Computed values

[r2SCAN] Hg2CdMgTe4 (space group Pmm2), ε_[001] = -1.5%, uniaxial: lattice constant a = 4.669 Å, lattice constant b = 9.328 Å, lattice constant c = 6.410 Å, density = 6.236 g/cm³, mean distance to the nearest neighbour = 2.816 Å, shortest distance from Hg to its first shell of neighbours = 2.843 Å
[MS2] TiZrCa2O6 (space group P4/mmm): electron effective mass = 0.63 m_e
[PBE] NbSe2, sheet, +1.5% biaxial strain in its plane: work function = 5.59 eV
[PBE] Al8Mn4Pr (space group I4/mmm): volume = 15.6 Å³/atom
[r2SCAN] HgSr (space group Pm-3m): calculated band gap = 0.00 eV
[WC] Li4NCl (space group R-3m), (0001) plane strained biaxially by -3%: electron effective mass = 0.41 m_e
[r2SCAN] TaCo3Li2O8 (space group R-3m) (remark: doubtful: it includes the strain energy of another functional's geometry): formation energy = -1.95 eV/atom
[r2SCAN] molybdic anhydride (space group Pna21), sheared by +2.25% between the [001] and [010] axes (remark: doubtful): hole mass (harmonic mean over directions) = 3.334 m_e
[TPSS] MoNb7 (space group Pm-3): calculated band gap = 0.00 eV
[PBEsol] In3As2Sb (space group P3m1): formation energy = -0.13 eV/atom
[PET-OMAD-S (machine-learned potential)] PbHg2S2Se (space group I-4m2) (remark: without LO-TO splitting): highest zone-center phonon = 231 cm-1
[LDA (VWN)] Cd7Sn (space group P4/mmm), +4.5% shear strain between [001] and [100]: density of states within about 0.2 eV of the Fermi level = 0.370 states/eV per atom
[PBE+U] MnNi3Mg3O8 (space group R-3m): largest spin moment on one atom = 3.110 μB
[MACE-MPA-0 (machine-learned potential)] FeIr2Ni4Ge (space group P4/mmm), -1% biaxial strain in the (100) plane: energy relative to the unstrained cell = 2.938 meV/atom, mean in-plane stress, positive in tension = -3.845 GPa
[PBEsol] LuNbO4 (space group Cmmm), on the lattice of LaNbO4: mean distance to the nearest neighbour = 2.086 Å, mean distance from the Lu site to its 6 nearest neighbours = 2.319 Å
[MACE-MPA-0+D3(BJ) (machine-learned potential)] HgSrPBr (space group Pmm2): shear modulus (Hill average) = 15.62 GPa, Young's modulus (Hill average) = 40.14 GPa, Poisson's ratio (Hill average) = 0.285, longitudinal speed of sound in a polycrystal = 3.093 km/s, transverse speed of sound in a polycrystal = 1.697 km/s, elastic Debye temperature = 180.2 K